Simulation summary

amorphous gallium zinc oxide with an atomic Ga:Zn ratio of 1:1, Ga atom (neighbours O at 1.81, 1.83, 1.85 and 1.92 Å; nearest metal Zn at 2.78 Å; 3.01 Å from the defect) at interstitial H (charge 0; as H on metal; nearest metals Zn at 1.7 Å, Zn at 2.0 Å, Ga at 3.0 Å, Ga at 3.1 Å and Ga at 3.1 Å) by HSE06 on r2SCAN geometries (remark: a learned potential made the glass; this form is never the stable one in HSE06) → local s spin magnetization inside the PAW sphere -0.001 electrons, p-orbital spin population in the atom's PAW sphere -0.002 electrons, d-orbital spin population in the atom's PAW sphere 0.001 electrons
amorphous indium zinc oxide with an atomic In:Zn ratio of 1:1, O atom (neighbours Zn at 1.97 Å (which has 4 O), Zn at 1.99 Å (5 O), In at 2.21 Å (6 O), In at 2.29 Å (6 O); 2.65 Å from the defect) at interstitial H (charge 0; as H on metal; nearest metals Zn at 1.8 Å, Zn at 1.8 Å, Zn at 2.9 Å, Zn at 3.1 Å and In at 3.6 Å) by HSE06 on r2SCAN geometries (remark: a learned potential made the glass; this form is never the stable one in HSE06) → local s spin magnetization inside the PAW sphere 0.002 electrons, p-orbital spin population in the atom's PAW sphere 0.063 electrons
amorphous indium gallium oxide with an atomic In:Ga ratio of 1:5, O atom (neighbours Ga at 1.81 Å (which has 4 O), Ga at 1.85 Å (4 O), In at 2.15 Å (5 O); 2.57 Å from the defect) at interstitial H (charge 0; as H on metal; nearest metals Ga at 2.2 Å, Ga at 2.9 Å, In at 3.1 Å, Ga at 3.3 Å and Ga at 3.3 Å) by LAK on r2SCAN geometries (remark: a learned potential made the glass; the structure isn't a minimum in HSE06; this form is never the stable one in HSE06) → local s spin magnetization inside the PAW sphere 0.003 electrons, p-orbital spin population in the atom's PAW sphere 0.044 electrons
amorphous multicomponent oxide with In, Ga and Zn cations in a mole ratio of 1:2:1, In atom (neighbours O at 2.16, 2.16, 2.16, 2.18, 2.25 and 2.38 Å; nearest metal Zn at 3.08 Å; 6.13 Å from the defect) at an O vacancy (charge +1; the missing O was bonded to 1 In, 1 Ga and 1 Zn; nearest metals Ga at 1.9 Å, Zn at 2.0 Å, In at 2.6 Å, In at 3.1 Å and Ga at 3.4 Å) by LAK on r2SCAN geometries (remark: a learned potential made the glass; this form is never the stable one in HSE06) → local s spin magnetization inside the PAW sphere 0.002 electrons, p-orbital spin population in the atom's PAW sphere 0.002 electrons, d-orbital spin population in the atom's PAW sphere 0.001 electrons
amorphous indium zinc oxide with an atomic In:Zn ratio of 2:1, In atom (neighbours O at 2.10, 2.14, 2.20, 2.23 and 2.25 Å; nearest metal In at 3.07 Å; 3.64 Å from the defect) at interstitial H (charge 0; as H on metal; nearest metals Zn at 1.7 Å, Zn at 2.4 Å, In at 2.8 Å, In at 3.1 Å and Zn at 3.2 Å) by r2SCAN (remark: a learned potential made the glass; the structure isn't a minimum in HSE06; this form is never the stable one in HSE06) → local s spin magnetization inside the PAW sphere -0.001 electrons, p-orbital spin population in the atom's PAW sphere 0.000 electrons, d-orbital spin population in the atom's PAW sphere 0.000 electrons
amorphous Ga₂O₃ (a-Ga₂O₃), Ga atom (neighbours O at 1.85, 1.92, 1.93, 1.95 and 1.97 Å; nearest metal Ga at 2.84 Å; 5.08 Å from the defect) at an O vacancy (charge +1; the missing O was bonded to 4 Ga; nearest metals Ga at 1.8 Å, Ga at 2.2 Å, Ga at 2.2 Å, Ga at 2.3 Å and Ga at 3.4 Å) by HSE06 on r2SCAN geometries (remark: a learned potential made the glass; this form is never the stable one in HSE06) → local s spin magnetization inside the PAW sphere 0.003 electrons, p-orbital spin population in the atom's PAW sphere 0.003 electrons, d-orbital spin population in the atom's PAW sphere 0.001 electrons
amorphous InGaZnO₄ generated with a cooling rate of 3 K/ps, In atom (neighbours O at 2.04, 2.06, 2.13, 2.17 and 2.27 Å; nearest metal Zn at 3.05 Å; 3.22 Å from the defect) at an O vacancy (charge +1; the missing O was bonded to 1 In and 2 Ga; nearest metals Ga at 1.8 Å, Ga at 2.0 Å, In at 2.5 Å, In at 3.2 Å and Ga at 3.7 Å) by LAK on r2SCAN geometries (remark: a learned potential made the glass; this form is never the stable one in HSE06) → local s spin magnetization inside the PAW sphere -0.002 electrons, p-orbital spin population in the atom's PAW sphere -0.002 electrons, d-orbital spin population in the atom's PAW sphere 0.000 electrons
amorphous In-Ga-Zn oxide (In:Ga:Zn = 1:1:4), Zn atom (neighbours O at 1.91, 1.94, 1.97 and 2.08 Å; nearest metal Zn at 2.92 Å; 3.63 Å from the defect) at interstitial H (charge 0; as H on metal; nearest metals Zn at 1.8 Å, Zn at 1.9 Å, Zn at 2.9 Å, Zn at 2.9 Å and Ga at 3.2 Å) by LAK on r2SCAN geometries (remark: a learned potential made the glass; this form is never the stable one in HSE06) → local s spin magnetization inside the PAW sphere -0.001 electrons, p-orbital spin population in the atom's PAW sphere 0.000 electrons, d-orbital spin population in the atom's PAW sphere 0.009 electrons
amorphous multicomponent oxide with In, Ga and Zn cations in a mole ratio of 2:1:1, Ga atom (neighbours O at 1.79, 1.80 and 1.82 Å; nearest metal In at 2.96 Å; 1.85 Å from the defect) at an O vacancy (charge +1; the missing O was bonded to 2 In and 1 Ga; nearest metals Ga at 1.8 Å, In at 2.1 Å, In at 2.4 Å, In at 2.8 Å and Ga at 3.4 Å) by LAK on r2SCAN geometries (remark: a learned potential made the glass; this form is never the stable one in HSE06) → local s spin magnetization inside the PAW sphere 0.015 electrons, p-orbital spin population in the atom's PAW sphere 0.045 electrons, d-orbital spin population in the atom's PAW sphere 0.017 electrons
amorphous In-Ga-Zn oxide (In:Ga:Zn = 1:3:6), O atom (neighbours Ga at 1.83 Å (which has 4 O), Zn at 1.93 Å (3 O), In at 2.07 Å (5 O); 3.49 Å from the defect) at an O vacancy holding one H (charge 0; as H on metal; the missing O was bonded to 1 In, 1 Ga and 2 Zn; nearest metals Zn at 1.7 Å, Zn at 1.9 Å, Ga at 2.2 Å, In at 2.3 Å and Zn at 2.8 Å) by r2SCAN (remark: a learned potential made the glass; it may ionize in a larger cell; this form is never the stable one in HSE06) → local s spin magnetization inside the PAW sphere 0.003 electrons, p-orbital spin population in the atom's PAW sphere 0.030 electrons
amorphous In-Zn oxide (In:Zn = 1:2), O atom (neighbours Zn at 2.00 Å (which has 4 O), Zn at 2.00 Å (4 O), Zn at 2.05 Å (4 O), In at 2.13 Å (3 O); 4.17 Å from the defect) at an O vacancy holding one H (charge 0; as H on metal; the missing O was bonded to 3 Zn; nearest metals Zn at 1.6 Å, Zn at 1.7 Å, Zn at 2.8 Å, Zn at 3.1 Å and In at 3.2 Å) by r2SCAN (remark: a learned potential made the glass; this form is never the stable one in HSE06) → local s spin magnetization inside the PAW sphere 0.004 electrons, p-orbital spin population in the atom's PAW sphere 0.067 electrons
amorphous multicomponent oxide with In, Ga and Zn cations in a mole ratio of 2:3:1, H atom (neighbours Ga at 1.54 Å (which has 3 O); nearest O at 2.24 and 2.62 Å) at an O vacancy holding one H (charge 0; as H on metal; the missing O was bonded to 2 Ga and 1 Zn; nearest metals Zn at 2.1 Å, In at 2.1 Å, In at 2.5 Å, Ga at 3.2 Å and Ga at 3.6 Å) by LAK on r2SCAN geometries (remark: a learned potential made the glass; this form is never the stable one in HSE06) → local s spin magnetization inside the PAW sphere 0.002 electrons
amorphous indium zinc oxide with an atomic In:Zn ratio of 1:3, In atom (neighbours O at 2.12, 2.19, 2.20, 2.20, 2.24 and 2.33 Å; nearest metal Zn at 2.96 Å; 4.71 Å from the defect) at an O vacancy holding two H (charge +1; as two H on metals; the missing O was bonded to 4 Zn; nearest metals Zn at 1.7 Å, Zn at 2.0 Å, Zn at 2.5 Å, Zn at 3.2 Å and Zn at 3.5 Å) by r2SCAN (remark: a learned potential made the glass; the structure isn't a minimum in HSE06; this form is never the stable one in HSE06) → local s spin magnetization inside the PAW sphere -0.001 electrons, p-orbital spin population in the atom's PAW sphere -0.001 electrons, d-orbital spin population in the atom's PAW sphere 0.000 electrons
amorphous Ga-Zn oxide (Ga:Zn = 1:2), Zn atom (neighbours O at 1.90, 1.91, 1.92 and 2.43 Å; nearest metal Ga at 2.96 Å; 4.39 Å from the defect) at an O vacancy (charge +1; the missing O was bonded to 3 Ga; nearest metals Ga at 1.6 Å, Ga at 1.9 Å, Ga at 2.4 Å, Zn at 3.5 Å and Zn at 3.7 Å) by HSE06 on r2SCAN geometries (remark: a learned potential made the glass; this form is never the stable one in HSE06) → local s spin magnetization inside the PAW sphere 0.002 electrons, p-orbital spin population in the atom's PAW sphere 0.002 electrons, d-orbital spin population in the atom's PAW sphere 0.001 electrons
amorphous multicomponent oxide with In, Ga and Zn cations in a mole ratio of 3:1:2, In atom (neighbours O at 2.03, 2.10, 2.11 and 2.13 Å; nearest metal Zn at 2.99 Å; 2.29 Å from the defect) at an O vacancy (charge +1; the missing O was bonded to 3 In; nearest metals In at 2.1 Å, In at 2.3 Å, In at 3.0 Å, Zn at 3.4 Å and Zn at 3.4 Å) by HSE06 on r2SCAN geometries (remark: a learned potential made the glass; it may ionize in a larger cell; this form is never the stable one in HSE06) → local s spin magnetization inside the PAW sphere 0.017 electrons, p-orbital spin population in the atom's PAW sphere 0.007 electrons, d-orbital spin population in the atom's PAW sphere 0.005 electrons
amorphous multicomponent oxide with In, Ga and Zn cations in a mole ratio of 1:1:2, O atom (neighbours Zn at 1.99 Å (which has 4 O), Ga at 2.00 Å (4 O), Zn at 2.09 Å (4 O), In at 2.17 Å (4 O); 2.26 Å from the defect) at an O vacancy (charge +1; the missing O was bonded to 2 In and 1 Ga; nearest metals Ga at 1.8 Å, In at 2.2 Å, In at 2.2 Å, Ga at 3.3 Å and Ga at 3.5 Å) by LAK on r2SCAN geometries (remark: a learned potential made the glass; it may ionize in a larger cell; this form is never the stable one in HSE06) → local s spin magnetization inside the PAW sphere 0.009 electrons, p-orbital spin population in the atom's PAW sphere 0.052 electrons
amorphous In-Ga-Zn oxide (In:Ga:Zn = 4:2:3), In atom (neighbours O at 2.11, 2.13, 2.14 and 2.22 Å; nearest metal Ga at 3.14 Å; 1.69 Å from the defect) with the most spin in its sphere at an O vacancy holding one H (charge 0; as H on metal; the missing O was bonded to 1 In, 1 Ga and 2 Zn; nearest metals In at 1.7 Å, In at 2.2 Å, In at 2.3 Å, Zn at 2.9 Å and Ga at 3.4 Å) by r2SCAN (remark: a learned potential made the glass; this form is never the stable one in HSE06) → local s spin magnetization inside the PAW sphere 0.074 electrons, p-orbital spin population in the atom's PAW sphere 0.075 electrons, d-orbital spin population in the atom's PAW sphere 0.009 electrons
amorphous indium zinc oxide with an atomic In:Zn ratio of 1:5, In atom (neighbours O at 2.13, 2.13, 2.14 and 2.24 Å; nearest metal Zn at 2.81 Å; 2.28 Å from the defect) with the most spin in its sphere at an O vacancy holding one H (charge 0; as H on metal; the missing O was bonded to 2 In and 1 Zn; nearest metals In at 2.3 Å, Zn at 2.5 Å, Zn at 2.6 Å, In at 2.7 Å and In at 2.8 Å) by r2SCAN (remark: a learned potential made the glass; the structure isn't a minimum in HSE06; this form is never the stable one in HSE06) → local s spin magnetization inside the PAW sphere 0.078 electrons, p-orbital spin population in the atom's PAW sphere 0.089 electrons, d-orbital spin population in the atom's PAW sphere 0.009 electrons
amorphous gallium zinc oxide with an atomic Ga:Zn ratio of 5:1, Ga atom (neighbours O at 1.83, 1.85 and 1.95 Å; nearest metal Ga at 3.02 Å; 1.55 Å from the defect) with the most spin in its sphere at an O vacancy (charge +1; the missing O was bonded to 3 Ga and 1 Zn; nearest metals Ga at 1.6 Å, Zn at 2.2 Å, Ga at 2.5 Å, Ga at 2.5 Å and Ga at 3.2 Å) by r2SCAN (remark: a learned potential made the glass; this form is never the stable one in HSE06) → local s spin magnetization inside the PAW sphere 0.171 electrons, p-orbital spin population in the atom's PAW sphere 0.126 electrons, d-orbital spin population in the atom's PAW sphere 0.001 electrons
amorphous multicomponent oxide with In, Ga and Zn cations in a mole ratio of 3:1:1, In atom (neighbours O at 2.07, 2.14, 2.14, 2.21 and 2.27 Å; nearest metal Ga at 2.98 Å; 2.26 Å from the defect) at an O vacancy (charge +1; the missing O was bonded to 3 In and 1 Zn; nearest metals In at 2.1 Å, In at 2.3 Å, Zn at 2.6 Å, In at 2.7 Å and Zn at 2.9 Å) by HSE06 on r2SCAN geometries (remark: a learned potential made the glass; it may ionize in a larger cell; this form is never the stable one in HSE06) → local s spin magnetization inside the PAW sphere 0.041 electrons, p-orbital spin population in the atom's PAW sphere 0.017 electrons, d-orbital spin population in the atom's PAW sphere 0.004 electrons
amorphous In-Ga oxide (In:Ga = 2:1), Ga atom (neighbours O at 1.86, 1.86, 1.86 and 2.15 Å; nearest metal Ga at 2.88 Å; 1.82 Å from the defect) at an O vacancy (charge +1; the missing O was bonded to 2 In and 2 Ga; nearest metals Ga at 1.8 Å, Ga at 1.9 Å, In at 2.6 Å, In at 2.9 Å and Ga at 3.4 Å) by r2SCAN (remark: a learned potential made the glass; this form is never the stable one in HSE06) → local s spin magnetization inside the PAW sphere 0.017 electrons, p-orbital spin population in the atom's PAW sphere 0.034 electrons, d-orbital spin population in the atom's PAW sphere 0.012 electrons
amorphous multicomponent oxide with In, Ga and Zn cations in a mole ratio of 1:3:2, Ga atom (neighbours O at 1.87, 1.89 and 1.89 Å; nearest metal Ga at 2.72 Å; 1.98 Å from the defect) with the most spin in its sphere at an O vacancy holding one H (charge 0; as H on metal; the missing O was bonded to 3 Ga; nearest metals Ga at 1.7 Å, Ga at 2.0 Å, Ga at 2.1 Å, Ga at 3.4 Å and Ga at 3.6 Å) by HSE06 on r2SCAN geometries (remark: a learned potential made the glass; this form is never the stable one in HSE06) → local s spin magnetization inside the PAW sphere 0.093 electrons, p-orbital spin population in the atom's PAW sphere 0.100 electrons, d-orbital spin population in the atom's PAW sphere 0.014 electrons
amorphous In-Ga-Zn oxide (In:Ga:Zn = 3:2:1), In atom (neighbours O at 2.13, 2.16, 2.20, 2.21, 2.23 and 2.36 Å; nearest metal Ga at 3.16 Å; 2.63 Å from the defect) at interstitial H (charge 0; as H on metal; nearest metals Ga at 1.9 Å, In at 2.4 Å, In at 2.5 Å, In at 2.6 Å and Ga at 2.9 Å) by r2SCAN (remark: a learned potential made the glass; this form is never the stable one in HSE06) → local s spin magnetization inside the PAW sphere -0.002 electrons, p-orbital spin population in the atom's PAW sphere -0.003 electrons, d-orbital spin population in the atom's PAW sphere -0.001 electrons
amorphous multicomponent oxide with In, Ga and Zn cations in a mole ratio of 5:1:3, In atom (neighbours O at 2.11, 2.11, 2.12, 2.14 and 2.15 Å; nearest metal Ga at 3.05 Å; 4.4 Å from the defect) at an O vacancy (charge +1; the missing O was bonded to 3 In and 1 Zn; nearest metals Zn at 1.8 Å, In at 2.1 Å, In at 2.2 Å, In at 2.8 Å and Zn at 3.0 Å) by HSE06 on r2SCAN geometries (remark: a learned potential made the glass; it may ionize in a larger cell; this form is never the stable one in HSE06) → local s spin magnetization inside the PAW sphere 0.008 electrons, p-orbital spin population in the atom's PAW sphere 0.004 electrons, d-orbital spin population in the atom's PAW sphere 0.001 electrons
amorphous gallium zinc oxide with an atomic Ga:Zn ratio of 2:1, Ga atom (neighbours O at 1.83, 1.84, 1.84 and 1.90 Å; nearest metal Zn at 3.00 Å; 4.76 Å from the defect) at an O vacancy (charge +1; the missing O was bonded to 2 Ga and 1 Zn; nearest metals Ga at 1.8 Å, Zn at 2.4 Å, Ga at 3.0 Å, Ga at 3.1 Å and Ga at 3.2 Å) by HSE06 on r2SCAN geometries (remark: a learned potential made the glass; this form is never the stable one in HSE06) → local s spin magnetization inside the PAW sphere 0.003 electrons, p-orbital spin population in the atom's PAW sphere 0.003 electrons, d-orbital spin population in the atom's PAW sphere 0.001 electrons
amorphous multicomponent oxide with In, Ga and Zn cations in a mole ratio of 5:1:6, H atom (neighbours Zn at 1.65 Å (which has 3 O), In at 1.88 Å (5 O); nearest O at 2.44 and 2.66 Å) at an O vacancy holding one H (charge 0; as H on metal; the missing O was bonded to 1 In and 3 Zn; nearest metals Zn at 1.9 Å, Zn at 2.0 Å, In at 2.2 Å, Zn at 2.2 Å and Zn at 3.1 Å) by LAK on r2SCAN geometries (remark: a learned potential made the glass; it may ionize in a larger cell; this form is never the stable one in HSE06) → local s spin magnetization inside the PAW sphere 0.006 electrons
amorphous indium gallium oxide with an atomic In:Ga ratio of 3:1, In atom (neighbours O at 2.02, 2.10, 2.20, 2.21 and 2.26 Å; nearest metal Ga at 3.16 Å; 2.41 Å from the defect) at an O vacancy (charge +1; the missing O was bonded to 3 In and 1 Ga; nearest metals Ga at 1.9 Å, In at 2.1 Å, In at 2.4 Å, In at 2.5 Å and In at 3.7 Å) by r2SCAN (remark: a learned potential made the glass; this form is never the stable one in HSE06) → local s spin magnetization inside the PAW sphere 0.002 electrons, p-orbital spin population in the atom's PAW sphere 0.000 electrons, d-orbital spin population in the atom's PAW sphere 0.002 electrons
amorphous indium gallium oxide with an atomic In:Ga ratio of 1:1, Ga atom (neighbours O at 1.84, 1.86, 1.91 and 1.93 Å; nearest metal Ga at 3.23 Å; 4.41 Å from the defect) at an O vacancy (charge +1; the missing O was bonded to 3 In and 1 Ga; nearest metals Ga at 1.8 Å, In at 2.3 Å, In at 2.6 Å, In at 2.7 Å and Ga at 3.6 Å) by LAK on r2SCAN geometries (remark: a learned potential made the glass; this form is never the stable one in HSE06) → local s spin magnetization inside the PAW sphere 0.005 electrons, p-orbital spin population in the atom's PAW sphere 0.005 electrons, d-orbital spin population in the atom's PAW sphere 0.002 electrons
amorphous indium gallium oxide with an atomic In:Ga ratio of 1:2, Ga atom (neighbours O at 1.80, 1.84, 1.84 and 1.88 Å; nearest metal Ga at 2.95 Å; 2.62 Å from the defect) at interstitial H (charge 0; as H on metal; nearest metals Ga at 2.1 Å, Ga at 2.5 Å, In at 2.5 Å, Ga at 2.6 Å and Ga at 3.1 Å) by HSE06 on r2SCAN geometries (remark: a learned potential made the glass; this form is never the stable one in HSE06) → local s spin magnetization inside the PAW sphere -0.001 electrons, p-orbital spin population in the atom's PAW sphere -0.002 electrons, d-orbital spin population in the atom's PAW sphere -0.001 electrons
amorphous In-Ga-Zn oxide (In:Ga:Zn = 1:4:1), In atom (neighbours O at 2.03, 2.16 and 2.25 Å; nearest metal Ga at 2.83 Å; 2.94 Å from the defect) with the most spin in its sphere at an O vacancy holding one H (charge 0; as H on metal; the missing O was bonded to 3 Ga; nearest metals Ga at 1.8 Å, Ga at 2.0 Å, Ga at 2.3 Å, In at 2.9 Å and Zn at 3.1 Å) by LAK on r2SCAN geometries (remark: a learned potential made the glass; the structure isn't a minimum in HSE06; this form is never the stable one in HSE06) → local s spin magnetization inside the PAW sphere 0.166 electrons, p-orbital spin population in the atom's PAW sphere 0.087 electrons, d-orbital spin population in the atom's PAW sphere 0.000 electrons